First-principles data

monoclinic Sr2Ca2MgCdAs2Sb2 (Cm)
functional: HSE
ρ: 4.398 g/cm³
mean nearest-neighbour (NN) spacing: 2.875 Å
a-axis length: 17.19 Å
unit-cell parameter b: 4.510 Å
c: 7.651 Å
lattice parameter β (conventional cell): 90.12 degrees

orthorhombic WVGeSi3 (Amm2)
functional: PET-MAD-S 1.6 (machine-learned potential)
minimum optical phonon frequency ω_min at the Γ point (imaginary modes negative): 160.8 cm⁻¹

chalcopyrite BeGeN2
functional: PET-MAD-S 1.6 (machine-learned potential)
stiffness matrix element C44: 208.1 GPa
ν_VRH: 0.197
longitudinal wave velocity of the polycrystalline aggregate: 9.054 km/s
transverse wave speed c_T in a polycrystalline solid: 5.560 km/s
θ_D from the mean sound velocity: 872.7 K

tetragonal Li2TlAlSe4 (I-4)
functional: r²SCAN
conduction-band effective mass: 0.33 m₀